DFT results

TiAl [P4/mmm], randomly placed interstitial C atoms, 5.9 per 100 lattice sites
functional: GGA-PBEsol
g(E$_F$), electronic density of states per atom at the Fermi level: 0.81 states/(eV atom)

hexagonal Al$_3$Ir [P6$_3$/mmc], unsupported 1.07-nm-thick nanosheet with (11$\bar{2}$0) faces, made, 5-layer slab
functional: PBEsol on rescaled r²SCAN geometries
g(E$_F$), electronic density of states per atom at the Fermi level: 0.243 states/(eV atom)

cubic Nb$_3$Al [Pm$\bar{3}$n], unsupported 1.01-nm-thick nanosheet with (110) faces, made, 11 atomic layers, Nb termination top and bottom, bulk-truncated d$_{12}$(Nb–Al) = 0.92 Å
functional: r²SCAN
remark: magnetic here, unlike the bulk, perhaps spuriously; functionals differ widely on its moments; another spin state competes
g(E$_F$), electronic density of states per atom at the Fermi level: 1.13 states/(eV atom)

amorphous solid Ta$_{72}$Si$_{18}$N$_{10}$, amorphized by a melt-quench cycle
functional: GGA-PBEsol
remark: a learned potential made the glass
electronic DOS N(ε$_F$) per atom: 0.58 states/(eV atom)